DFT results

Q: What does ωB97M-V without VV10//ωB97X-D3(BJ) give for gaseous Rh(EtCp)(CO)2 (name: dicarbonyl(ethylcyclopentadienyl)rhodium) (remark: not checked against measurements)?
A: The static electronic polarizability (α_xx + α_yy + α_zz)/3 is 20.8 Å3.

Q: What does r²SCAN+rVV10 give for wurtzite AlN with Mg on 4.17% of the cation sites and O on 4.17% of the anion sites (stress-free, one quasi-random Al46Mg2N46O2 cell)?
A: The c-axis longitudinal acoustic velocity with piezoelectric stiffening is 10.99 km/s.

Q: What does PBEsol give for Ni_Si-V_Si pair in orthorhombic NiSi (nickel silicide) (space group Pnma) (remark: the same calculation in r2SCAN missed its lab check on diffusion in compounds; its lowest form is Ni vacancy plus 2 × Ni on Si's site; a lower path may exist)?
A: The E_m (∥ c) from the lowest metastable minimum on the path is 1.52 eV and the E_TS for migration along [001], with the unreconstructed defect as the energy zero is 1.64 eV.

Task: estimate the LAK + Landauer transport result for Cl substituting for Si at the Σ9 (221)[1-10] symmetric tilt grain boundary in fluorite CoSi2 (2.36 solute atoms per nm²) (remark: the same calculation in r2SCAN missed its lab check on pure metals' clean boundaries; may not be converged).
Answer: solute-induced increase in specific grain boundary resistance -0.080 fΩ m², AR 1.98 fΩ m², mean electron reflectivity 61.4 % and Landauer G/A 0.3110 ×10¹⁵ S/m²

Task: estimate the HSE06 result for B on Si's site in 3C-SiC (space group F-43m) (3C polytype, charge 0, spin 1/2, about C3v symmetry, nucleus: Si with 4 C at 1.89 Å, 3.47 Å from the atom with the most spin, mean of 3 alike) (remark: the isotropic part lacks core polarization).
Answer: eigenvalue of A(²⁹Si) closest to zero 2.29 MHz, ²⁹Si principal hyperfine coupling constant (intermediate in magnitude) 3.19 MHz and largest-magnitude principal value of the ²⁹Si hyperfine tensor 3.39 MHz

Task: estimate the ωB97M-V/C-PCM//B3LYP-D4 with no outer waters result for the aqueous equilibrium [Cu(H2O)6]²⁺ + C3H3NS ⇌ [Cu(C3H3NS)(H2O)5]²⁺ + H2O (ligand, in any protonation state: thiazole) (remark: the same calculation in ωB97M-V/SMD missed its lab check).
Answer: log stability constant (log₁₀ K) at 25 °C 5.2

Q: What does PBEsol + Boltzmann transport with a constant relaxation time give for LiLaBi2 (space group P4/nmm) (r2SCAN structure) (remark: the same calculation in r2SCAN missed its lab check on Hall coefficients for a constant mean free path; without dispersion, so weakly bound layers or chains may lie too far apart; so anisotropic that a polycrystal's value can lie far from the mean)?
A: The low-field ordinary Hall constant at 295 K for a field applied along the a direction (positive if hole-like) is -23.0 ×10⁻¹⁰ m³/C, the low-field ordinary R_H (295 K, H ∥ c) is 0.370 ×10⁻¹⁰ m³/C and the ordinary R_H at 295 K (low-field limit, directional average, negative if electron-like) is -15.2 ×10⁻¹⁰ m³/C.

Task: estimate the r2SCAN result for a substrate-free layer, 0.95 nm thick, parallel to the (111) plane of cubic Au (space group Fm-3m) (4 atomic layers).
Answer: separation of atomic planes 1 and 2 from the top after relaxation 2.391 Å, separation of atomic planes 2 and 3 from the top after relaxation 2.345 Å and separation of atomic planes 3 and 4 from the top after relaxation 2.391 Å

Task: estimate the RPBE result for N at the asymmetric 60° grain boundary (-9 3 4)/(-5 -1 20) in C11b MoSi2 (lowest arrangement found, 3.32 solute atoms per nm²) (remark: not checked against measurements; the solute changed the boundary's structure).
Answer: avg. per-solute segregation energy (ref. ground-state site in bulk MoSi2, negative = attractive) -3.00 eV

Q: What does r²SCAN+rVV10 give for the reaction Si-O + H2O → Si-OH + H-O of one molecule with one Si-O bond in glassy Si2N2O (at one 1.64 Å bond picked as typical, with the attacked Si bonded to 1 O and 3 N, and the leaving O to 2 Si at an angle of 128° to the bond, at the transition state) (remark: a learned potential made the glass; the attacked bond doesn't fully break)?
A: The partial-Hessian imaginary frequency (remaining host atoms fixed) is 284 cm^-1, the Si–O distance (attacked atom to leaving atom) is 1.85 Å, the r(Si_attacked–O_molecule) is 1.83 Å, the distance between the O of the molecule and the transferred H is 1.44 Å and the distance between the leaving O and the transferred H is 1.04 Å.

Task: estimate the DD-r²SCAN result for a substitutional copper impurity in c-Si (in its lowest form at each charge).
Answer: lowest eigenvalue of the elastic dipole tensor in charge state -2, with the Fermi level at the VBM (positive for lattice expansion) -6.8 eV, intermediate principal value of the elastic dipole tensor (positive = expansive) for charge state -2, Fermi level at the VBM -0.2 eV and largest eigenvalue of the defect force-dipole tensor at charge -2, with the Fermi level at the valence band edge (positive when the defect expands the lattice) -0.2 eV

Task: estimate the B2GP-PLYP-D3(BJ)//ωB97X-D3(BJ) result for the dissociation of GeHBr2 into GeBr2 and H in the gas phase (remark: not checked against measurements).
Answer: bond dissociation energy at 0 K 1.29 eV